Al3BN4 in Cm was studied in r²SCAN, where its modulus of volume elasticity equals 230 GPa.

AuCN in P6mm was studied in r2SCAN+rVV10 and r2SCAN, where its Fröhlich coupling constant α for electrons equals 0.114, its electron polaron binding energy equals 4.1 meV, its polaron mass for electrons equals 0.20 mₑ and its averaged LO-phonon energy E_LO equals 36 meV.

Within r²SCAN, AuLi3O3 in P4_2/mnm (remark: without LO-TO splitting) is found to have a highest phonon wavenumber at q = 0 (without LO–TO splitting) of 651 cm⁻¹.

MgAl2Cl8 in C2/c was studied in r2SCAN+rVV10, where its r.m.s. amplitude of vibration of chlorine parallel to the a axis at 298 K equals 0.168 angstrom, its r.m.s. amplitude of vibration of chlorine parallel to the b axis at 298 K equals 0.183 angstrom and its root-mean-square displacement of chlorine along the c axis at 298 K equals 0.149 angstrom.

CoGa2Se4 in I-4 was studied in r2SCAN and PBEsol+U, where its C16 equals 0.1 GPa.

HfMnO4 in P2/c (T = 600 K) was studied in r2SCAN+U, where its frequency below which phonons contribute 50% of κ_L equals 107 cm⁻¹ and its frequency below which phonons contribute 90% of κ_L equals 482 cm⁻¹.

Within r²SCAN, Na5NiO2S in P4/mmm is found to have a calculated minimum direct band gap of 1.01 eV.

GdO2Rb in R-3m (T = 300 K) was studied in r²SCAN, where its median group velocity v_g of the heat carriers in the most thermally resistive direction equals 1.6 km/s and its median lifetime of heat-carrying phonons along the direction of lowest thermal conductivity equals 12 ps.

Holes in β-AgO3V in Cm was studied in r2SCAN+SOC (remark: The holes are so heavy that they may hop rather than move in bands, which the calculation assumes), where its Seebeck coefficient S at T = 600 K and doping concentration 1e+18 cm⁻³ equals 795 μV K⁻¹, its Seebeck coefficient S at T = 600 K and doping concentration 1e+19 cm⁻³ equals 597 μV K⁻¹, its Seebeck coefficient S at T = 600 K and doping concentration 1e+20 cm⁻³ equals 398 μV K⁻¹ and its Seebeck coefficient S at T = 600 K and doping concentration 1e+21 cm⁻³ equals 196 μV K⁻¹.

defect chalcopyrite CoGa2S4 was studied in r2SCAN and PBEsol+U (remark: signs depend on the cell's orientation), where its piezoelectric stress coefficient e14 equals 0.00 C/m², its piezoelectric stress coefficient e15 equals 0.09 C/m², its piezoelectric stress coefficient e31 equals 0.04 C/m² and its piezoelectric stress coefficient e36 equals -0.05 C/m².

Within r²SCAN, CuSiZr in Pnma is found to have a 0 K compliance matrix element S11 of 4.79 1/TPa, a 0 K compliance matrix element S22 of 5.52 1/TPa, a 0 K compliance matrix element S33 of 5.87 1/TPa, a 0 K compliance matrix element S12 of -1.25 1/TPa, a 0 K compliance matrix element S13 of -1.15 1/TPa and a 0 K compliance matrix element S23 of -2.40 1/TPa.

Within r²SCAN, NaSi3BO8 in P-1 is found to have a formation energy per atom of -2.9 eV/atom.

Within HSE06+SOC, holes in K2ZnF4 in I4/mmm is found to have a peak τ-scaled power factor σS²/τ at room temperature of 8.4 ×10¹⁰ W/(m K² s), a peak τ-scaled power factor σS²/τ at 600 K of 32 ×10¹⁰ W/(m K² s) and a peak τ-scaled power factor σS²/τ at 900 K of 50 ×10¹⁰ W/(m K² s).

As2CaSr2 in Ibam was studied in HSE06+SOC, where its σ_a/τ (undoped, 900 K) equals 0.00019 ×10¹⁸ per Ω m s, its intrinsic electrical conductivity in the b direction divided by the relaxation time at 900 K equals 0.00020 ×10¹⁸ per Ω m s and its intrinsic c-axis conductivity per unit relaxation time (σ_c/τ) at T = 900 K equals 0.00024 ×10¹⁸ per Ω m s.

D019 Co3Mo was studied in r²SCAN, where its percent a-axis strain at 1% volumetric strain equals 0.33 and its percent change in lattice parameter c per 1% change in volume equals 0.34.

cubic K2O3Sn2 was studied in r²SCAN, where its high-frequency edge of the phonon DOS equals 704 cm⁻¹, its highest Γ-point LO phonon wavenumber equals 701 cm⁻¹, its phonon band center equals 220 cm⁻¹, its Debye temperature θ_D from the average phonon frequency equals 421 K, its maximum phonon gap width Δω_max equals 225 cm⁻¹ and its ZPVE equals 40.8 meV per atom.

Within r²SCAN, N2V3 in R-3c is found to have a root-mean-square displacement of vanadium along the c axis at 298 K of 0.057 angstrom, a u_rms,⊥c(V, 298 K) of 0.055 angstrom, a root-mean-square displacement of nitrogen along the c axis at 298 K of 0.061 angstrom and a u_rms,⊥c(N, 298 K) of 0.060 angstrom.

Se4V in C2/c was studied in r2SCAN+rVV10, where its formation energy per atom equals -0.5 eV/atom.

Within r²SCAN, O6Pt2Sr in P-31m (T = 600 K) is found to have a frequency below which phonons contribute 50% of κ_L of 62 cm⁻¹ and a frequency below which phonons contribute 90% of κ_L of 188 cm⁻¹.

CoFeS2 in Aem2 was studied in r2SCAN+rVV10, where its mean Co on-site force constant equals 138 N/m, its mean Fe on-site force constant equals 172 N/m and its mean S on-site force constant equals 148 N/m.

Within r²SCAN, Ag2GeMgS4 in I-4 is found to have a highest longitudinal-optic (LO) polar mode frequency of 411 cm⁻¹.

Within r²SCAN, shimazakiite-4O (B2Ca2O5) (remark: signs depend on the cell's orientation) is found to have a piezoelectric strain tensor component d14 of -0.6 pC/N, a piezoelectric strain tensor component d25 of 4.6 pC/N and a piezoelectric strain tensor component d36 of 1.5 pC/N.

CdLu2Se4 in Fd-3m was studied in r2SCAN+rVV10 and r2SCAN, where its averaged LO-phonon energy E_LO equals 24 meV.

Holes in O2Th in Fm-3m was studied in HSE06+SOC, where its Seebeck coefficient S at room temperature and doping concentration 1e+18 cm⁻³ equals 752 μV K⁻¹, its Seebeck coefficient S at room temperature and doping concentration 1e+19 cm⁻³ equals 554 μV K⁻¹, its Seebeck coefficient S at room temperature and doping concentration 1e+20 cm⁻³ equals 357 μV K⁻¹ and its Seebeck coefficient S at room temperature and doping concentration 1e+21 cm⁻³ equals 174 μV K⁻¹.